When the (110) surface plane of sulvanite-type TaCu3S4 (terminated by half a layer of Cu2S2 over CuTaS2, from the bulk band edges) is calculated with r²SCAN, the electron affinity (EA) is 2.9 eV.

We ran HSE06 on the (001) surface plane of Mg6Ge2Si in No. 71 (terminated by Mg2Ge over Mg2Si, from the bulk band edges) and found that its electron affinity (EA) is 3.6 eV.

We ran r²SCAN on the (110) surface plane of Ti3O3N2 in No. 63 (terminated by 2 N over O, from the bulk band edges) and found that its electron affinity (EA) is 4.4 eV.

We ran r²SCAN on the (100) surface plane of Sr3SiO5 in No. 140 (terminated by Sr over 2 O, from the bulk band edges) (remark: The ionisation energy lies outside the usual range, so it may be wrong) and found that its electron affinity (EA) is -2.9 eV.

We ran HSE06 on the (110) surface of Ag2SnTeSe2 in Cmc21 (ending in AgSnTeSe over Ag, from the bulk band edges) and found that its electron affinity (EA) is 4.8 eV.

When the (10-12) surface plane of TiHf2Ba3O9 in No. 164 (terminated by half a layer of O over Ba3Hf2TiO3, from the bulk band edges) is calculated with HSE06, the electron affinity (EA) is 1.6 eV.

When the (112) surface plane of Zr3PbO8 in No. 121 (terminated by 2 O over O, from the bulk band edges) is calculated with r²SCAN, the electron affinity (EA) is 4.6 eV.

When the (011) surface plane of C7H8BNO2 in No. 19 (terminated by H (out of CH2) over 2 H (out of CH3O), CH, CH, CHO (out of CH3O), 2 H, HO, C, C, CH (out of CH2) and CHB, from the bulk band edges) is calculated with HSE06, the electron affinity (EA) is 1.9 eV.

We ran r2SCAN+rVV10 on the (001) surface plane of SnGa2CdAs4 in No. 121 (terminated by half a layer of Ga over 2 As, from the bulk band edges) and found that its electron affinity (EA) is 4.6 eV.

When the (001) surface of CdBeS2 in I-42d (ending in Be (out of CdBe) over 2 S, from the bulk band edges) is calculated with HSE06, the electron affinity (EA) is 3.1 eV.

We ran r2SCAN+rVV10 on the (010) surface of BaLaBi2S6 in P21/c (ending in 2 S over LaBi, from the bulk band edges) and found that its electron affinity (EA) is 4.1 eV.

When the (10-11) surface plane of NbCu3Te3Se in No. 160 (terminated by half a layer of Cu over 2 Te, from the bulk band edges) is calculated with HSE06, the electron affinity (EA) is 3.1 eV.

We ran HSE06 on the (0001) surface of Ca5Nb4O15 in P-3m1 (ending in Ca over 3 O, from the bulk band edges) and found that its electron affinity (EA) is 3.0 eV.

We ran HSE06 on the (011) surface of MgSn2F6 in P21/c (ending in F over F and Sn, from the bulk band edges) and found that its electron affinity (EA) is 1.6 eV.

We ran r2SCAN+rVV10 on the (101) surface plane of δ-GeS2 (terminated by S over S and Ge, from the bulk band edges) and found that its electron affinity (EA) is 4.0 eV.

We ran HSE06 on the (0001) surface plane of Ru2PtBa6O12Cl2 in No. 164 (terminated by Cl over Ba, from the bulk band edges) and found that its electron affinity (EA) is 2.7 eV.

We ran HSE06 on the (100) surface plane of Sr2PtO8H8 in No. 14 (terminated by H over O, H and O, from the bulk band edges) and found that its electron affinity (EA) is 1.6 eV.

When the (001) surface plane of Gd2SiO5 in No. 15 (terminated by Gd over O, from the bulk band edges) is calculated with r²SCAN, the electron affinity (EA) is 0.7 eV.

When the (010) surface plane of Zr2CuNaF11 in No. 2 (terminated by F over F, from the bulk band edges) is calculated with HSE06, the electron affinity (EA) is 5.4 eV.

We ran HSE06 on the (001) surface plane of metavariscite-type InPO4·2H2O (terminated by H (out of OH2) over OH (out of OH2), O, O, P, InOH, O2H, O2H, InOH, P, O, O and OH2, from the bulk band edges) and found that its electron affinity (EA) is 3.0 eV.

When the (001) surface plane of C18H20N4NiO6 in No. 2 (terminated by H over H, C, H, N, 2 C, CH, 2 C and N, from the bulk band edges) is calculated with HSE06, the electron affinity (EA) is -0.2 eV.

When the (100) surface of half-Heusler NbRuSb in F-43m (ending in half a plane of Ru over NbSb, from the bulk band edges) is calculated with r²SCAN, the electron affinity (EA) is 3.7 eV.

We ran r²SCAN on the (100) surface plane of tetragonal MgH2 (terminated by H over Mg, from the bulk band edges) and found that its electron affinity (EA) is 2.6 eV.

We ran r2SCAN+rVV10 on the (10-14) surface of NaHoSe2 in R-3m (ending in NaHoSe2 over NaHoSe2, from the bulk band edges) (remark: 4f levels left out) and found that its electron affinity (EA) is 3.1 eV.

We ran r²SCAN on the (130) surface plane of LaSi2P6 in No. 36 (terminated by 3 P over LaSiP2, LaSiP, P, 3 P, P, LaP, P, LaSiP, Si2P2, SiP, P, SiP, P, SiP3, SiP3, P, SiP, P, SiP, Si2P2, LaSiP, P, LaP, P, 3 P, P, LaSiP, LaSiP2, 3 P and P, from the bulk band edges) and found that its electron affinity (EA) is 3.7 eV.

We ran HSE06 on the (201) surface plane of ZrSr2Te4 in No. 55 (terminated by Sr over Te, from the bulk band edges) and found that its electron affinity (EA) is 3.5 eV.

We ran r²SCAN on the (101) surface plane of β-WO3 in No. 60 (terminated by 0.5 W (out of WO) over W0.5O (out of WO), 2 O, 2 O, WO, WO and 2 O, from the bulk band edges) and found that its electron affinity (EA) is 6.5 eV. As measured, WO3 (P21/c) has an electron affinity of 6.4 eV.

When the (100) surface of BaAl4Sb2O12 in I4/m (ending in 3 O over Al4Sb2O6, from the bulk band edges) is calculated with r²SCAN, the electron affinity (EA) is 3.6 eV.

When the (001) surface plane of perovskite GaYO3 (terminated by O over 2 O and Y, from the bulk band edges) is calculated with HSE06, the electron affinity (EA) is 1.1 eV.

We ran r²SCAN on the (001) surface of Ba2LaTaO6 in P21/c (ending in O over 2 Ba, from the bulk band edges) and found that its electron affinity (EA) is -0.1 eV.

When the (011) surface of LaPO4 in P21/c (ending in O over O and La, from the bulk band edges) is calculated with r²SCAN, the electron affinity (EA) is 2.0 eV.

When the (01-12) surface plane of BaCo2As2O8 in No. 148 (terminated by O over Co, from the bulk band edges) is calculated with r2SCAN+U, the electron affinity (EA) is 3.3 eV.